First-principles data

the reaction SiH3N(CH3)2* → N(CH3)2* + SiH3* on Co/Si-terminated CoSi(100) precovered with 1.9 (EtCp) per nm² (simulation cell of 1.56 nm² in the surface plane) was studied in optB88-vdW//rev-vdW-DF2 (remark: the same calculation in rev-vdW-DF2 missed its lab check on clean surfaces' barriers; only an estimate, as no saddle converged; the clean surface's cell may differ in width), where its transition-state energy relative to that on the clean surface, both referenced to the gas phase equals 0.31 eV.
Within RPBE//rev-vdW-DF2, the reaction Al(CH3)3* → Al(CH3)2* + CH3* on Al/Co-terminated CoAl(110) precovered with 6.6 Cl per nm² (0.91 nm² cell) (remark: the saddle has no imaginary mode on a rigid slab; the layer rearranges into a higher form than its reference, and a lower one may exist; it binds differently on the clean surface; DFT didn't follow the whole path; the clean surface's value is doubtful) is found to have a transition-state energy relative to that on the clean surface, both referenced to the gas phase of 1.41 eV.
Within optB88-vdW//rev-vdW-DF2, the reaction Zn(C2H5)2* → Zn(C2H5)* + C2H5* on Ru(0001) precovered with 15.7 Zn per nm² (1.02 nm² cell) (remark: the same calculation in rev-vdW-DF2 missed its lab check on clean surfaces' barriers; the clean surface's value is doubtful) is found to have a transition-state energy relative to that on the clean surface, both referenced to the gas phase of 0.83 eV.
Within RPBE//rev-vdW-DF2, the reaction (CH3)2NNH2* → N(CH3)2* + NH2* on Ir(111) precovered with 2.5 Me-amd per nm² (1.61 nm² cell, Me-amd: N,N'-dimethylacetamidinate) (remark: the clean surface's cell may differ in width) is found to have a transition-state energy relative to that on the clean surface, both referenced to the gas phase of 1.46 eV.
the reaction Rh(MeCp)(chd)* → Rh(MeCp)* + chd* on Rh(111) precovered with 7.6 O per nm² (1.57 nm² cell, chd: 1,3-cyclohexadiene) was studied in rev-vdW-DF2 (remark: this method missed its lab check on clean surfaces' barriers; the layer has a lower arrangement that the search missed; the search may have missed a lower arrangement of the layer; DFT didn't follow the whole path; it binds differently on the clean surface; the clean surface's value is doubtful), where its transition-state energy relative to that on the clean surface, both referenced to the gas phase equals -0.04 eV.
Within rev-vdW-DF2, the reaction MoI4* + Si* → MoI3* + SiI* on Si-terminated Mo3Si(110) precovered with 8.9 Si per nm² (1.35 nm² cell) (remark: this method missed its lab check on clean surfaces' barriers; the clean surface's value is doubtful) is found to have a transition-state energy relative to that on the clean surface, both referenced to the gas phase of 1.60 eV.
(CH3)3CNH2(ads) → (CH3)3CNH(ads) + H(ads) on Mo(110) at a CO precoverage of 10.7 nm⁻² (simulation cell of 1.12 nm² in the surface plane) was studied in optB88-vdW//rev-vdW-DF2 (remark: the same calculation in rev-vdW-DF2 missed its lab check on clean surfaces' barriers; it binds differently on the clean surface), where its transition-state energy relative to that on the clean surface, both referenced to the gas phase equals 1.67 eV.
the reaction AlCl3* → AlCl2* + Cl* on Al/Sc-terminated Al3Sc(111) precovered with 2.5 acac per nm² (2.03 nm² cell, acac: acetylacetonate) was studied in rev-vdW-DF2 (remark: this method missed its lab check on clean surfaces' barriers; the barrier may be too high, as the path starts above the reactants' lowest state; the clean surface's cell may differ in width), where its transition-state energy relative to that on the clean surface, both referenced to the gas phase equals 0.40 eV.
Within RPBE//rev-vdW-DF2, the dissociation of adsorbed Si2Cl6 into adsorbed SiCl2SiCl3 and Cl on I-covered, Si-terminated tetragonal MoSi2(112) (4.8 I nm⁻²) (simulation cell of 1.24 nm² in the surface plane) (remark: the barrier may be too high, as the path starts above the reactants' lowest state; the surface itself rearranges; the layer rearranges into a higher form than its reference, and a lower one may exist; the clean surface's value is doubtful; it binds differently on the clean surface) is found to have a transition-state energy relative to that on the clean surface, both referenced to the gas phase of 2.70 eV.
Within optB88-vdW//rev-vdW-DF2, the reaction Ni(CH2CHCH2)(Cp)* → Ni(Cp)* + CH2CHCH2* on Ni-terminated δ-Ni2Si(100) (axes b < a < c) precovered with 5.7 CH3 per nm² (simulation cell of 1.05 nm² in the surface plane) (remark: the same calculation in rev-vdW-DF2 missed its lab check on clean surfaces' barriers; the layer rearranges into a higher form than its reference, and a lower one may exist; it binds differently on the clean surface; the clean surface's value is doubtful) is found to have a transition-state energy relative to that on the clean surface, both referenced to the gas phase of 3.28 eV.
Within RPBE//rev-vdW-DF2, the reaction AlH(CH3)2* → Al(CH3)2* + H* on Al-terminated RuAl(100) precovered with 1.9 chd per nm² (1.61 nm² cell, chd: 1,3-cyclohexadiene) (remark: the program warned about an electronic state; the clean surface's cell may differ in width) is found to have a transition-state energy relative to that on the clean surface, both referenced to the gas phase of 0.18 eV.
Within rev-vdW-DF2, the dissociation of adsorbed WO2Cl2 into adsorbed WO2Cl and Cl on O-covered, Si-terminated tetragonal WSi2(112) (12.9 O nm⁻²) (simulation cell of 1.24 nm² in the surface plane) (remark: this method missed its lab check on clean surfaces' barriers; the surface itself rearranges; may include a further rebuilding of the surface; it binds differently on the clean surface) is found to have a transition-state energy relative to that on the clean surface, both referenced to the gas phase of 2.21 eV.
H abstraction from cod, Cu(hfac)(cod)* → Cu(cyclo[CH2CH2CHCHCH2CHCHCH])(hfac)* + H*, on CH3CH(CH2)CH3-covered (1.6 nm⁻²) θ-CuAl2(001) terminated by Al (1.83 nm² cell, cod: 1,5-cyclooctadiene, hfac: hexafluoroacetylacetonate) was studied in r2SCAN+rVV10//rev-vdW-DF2 (remark: the same calculation in rev-vdW-DF2 missed its lab check on clean surfaces' barriers; the layer has a lower arrangement that the search missed; the clean surface's value is doubtful; it binds differently on the clean surface), where its transition-state energy relative to that on the clean surface, both referenced to the gas phase equals -0.29 eV.
the reaction Si2H6* + Cl* → SiH3SiH2* + HCl* on Si-terminated NiSi2(111) precovered with 8.7 Cl per nm² (simulation cell of 1.15 nm² in the surface plane) was studied in optB88-vdW//rev-vdW-DF2 (remark: the same calculation in rev-vdW-DF2 missed its lab check on clean surfaces' barriers; the barrier may be too high, as the path starts above the reactants' lowest state; the surface itself rearranges; the layer rearranges into a higher form than its reference, and a lower one may exist; a lower path, on which other bonds change too, may exist), where its transition-state energy relative to that on the clean surface, both referenced to the gas phase equals 2.56 eV.
Within RPBE//rev-vdW-DF2, the reaction SiH2I2* → SiHI2* + H* on Si-terminated PtSi(011) (axes b < a < c) precovered with 3.8 CH2CHCH2 per nm² (simulation cell of 1.58 nm² in the surface plane) (remark: the barrier may be too high, as the path starts above the reactants' lowest state; the layer rearranges into a higher form than its reference, and a lower one may exist; it binds differently on the clean surface) is found to have a transition-state energy relative to that on the clean surface, both referenced to the gas phase of 0.98 eV.
the elementary step Al(CH3)2Cl* → Al(CH3)Cl* + CH3* on RhAl(110) (Al/Rh termination) precovered with 7.9 CH3 per nm² (simulation cell of 1.01 nm² in the surface plane) was studied in rev-vdW-DF2 (remark: this method missed its lab check on clean surfaces' barriers; it binds differently on the clean surface), where its transition-state energy relative to that on the clean surface, both referenced to the gas phase equals 3.50 eV.
Within rev-vdW-DF2, the reaction Co(CO)3(NO)* → Co(CO)3* + NO* on Si-terminated CoSi2(111) precovered with 5.4 I per nm² (1.12 nm² cell) (remark: this method missed its lab check on clean surfaces' barriers; the clean surface's value is doubtful; only an estimate, as no saddle converged) is found to have a transition-state energy relative to that on the clean surface, both referenced to the gas phase of 0.85 eV.
the reaction Ti(N(CH3)2)2Cl2* → Ti(CH3NCH2)(N(CH3)2)Cl2* + H* on Al-terminated γ-TiAl(110) precovered with 7.3 Cl per nm² (simulation cell of 1.37 nm² in the surface plane) was studied in r2SCAN+rVV10//rev-vdW-DF2 (remark: the same calculation in rev-vdW-DF2 missed its lab check on clean surfaces' barriers; the layer has a lower arrangement that the search missed; the barrier may be too high, as the path starts above the reactants' lowest state; the surface itself rearranges; counts from the reactant's rearranged layer; the top may be too high, as its layer is in a higher form than the reactant's; the search may have missed a lower arrangement of the layer; may include a further rebuilding of the surface; the layer is metastable; the barrier may be too low, as DFT didn't follow the whole path; the slab's lower magnetic state isn't used; it binds differently on the clean surface), where its transition-state energy relative to that on the clean surface, both referenced to the gas phase equals 1.00 eV.
the reaction Ni(CH2CHCH2)(Cp)* → Ni(CH2CHCH)(Cp)* + H* on Ni/Si-terminated NiSi(111) precovered with 4.3 I per nm² (simulation cell of 1.16 nm² in the surface plane) was studied in r2SCAN+rVV10//rev-vdW-DF2 (remark: the same calculation in rev-vdW-DF2 missed its lab check on clean surfaces' barriers; the layer rearranges into a higher form than its reference, and a lower one may exist; the clean surface was searched harder than the layer; it binds differently on the clean surface), where its transition-state energy relative to that on the clean surface, both referenced to the gas phase equals 1.02 eV.
Within RPBE//rev-vdW-DF2, Nb(CH3)3Cl2* dissociation into Nb(CH2)(CH3)2Cl2* and H* on Si-terminated NbSi2(10-12) with 7.8 preadsorbed Cl atoms per nm² (simulation cell of 1.53 nm² in the surface plane) (remark: the layer has a lower arrangement that the search missed; the surface itself rearranges; the layer rearranges into a higher form than its reference, and a lower one may exist; it binds differently on the clean surface) is found to have a transition-state energy relative to that on the clean surface, both referenced to the gas phase of 3.61 eV.
Within optB88-vdW//rev-vdW-DF2, TaBr5* dissociation into TaBr4* and Br* on Si-terminated TaSi2(10-12) with 6.5 preadsorbed I atoms per nm² (simulation cell of 1.53 nm² in the surface plane) (remark: the same calculation in rev-vdW-DF2 missed its lab check on clean surfaces' barriers; the surface itself rearranges; the layer rearranges into a higher form than its reference, and a lower one may exist; the search may have missed a lower arrangement of the layer; the clean surface was searched harder than the layer; only an estimate, as no saddle converged; it binds differently on the clean surface) is found to have a transition-state energy relative to that on the clean surface, both referenced to the gas phase of 2.72 eV.
Within optB88-vdW//rev-vdW-DF2, the reaction AlH(CH3)2* → Al(CH3)2* + H* on Al-terminated Al3Ti(110) precovered with 15.0 F per nm² (1.4 nm² cell) (remark: the same calculation in rev-vdW-DF2 missed its lab check on clean surfaces' barriers; the layer has a lower arrangement that the search missed; the saddle has no imaginary mode on a rigid slab; the surface itself rearranges; may include a further rebuilding of the surface; it binds differently on the clean surface) is found to have a transition-state energy relative to that on the clean surface, both referenced to the gas phase of 0.10 eV.
Within optB88-vdW//rev-vdW-DF2, the reaction Ni(tmeda)Cl2* → Ni(tmeda)Cl* + Cl* on Al/Ni-terminated NiAl(110) precovered with 7.3 CH3 per nm² (1.64 nm² cell, tmeda: tetramethylethylenediamine) (remark: the same calculation in rev-vdW-DF2 missed its lab check on clean surfaces' barriers; only an estimate, as no saddle converged; it binds differently on the clean surface) is found to have a transition-state energy relative to that on the clean surface, both referenced to the gas phase of 0.89 eV.